Computed values

1. Ni₂Ru₂GeSi [#99]: HSE magnetic moment 0.61 μB/atom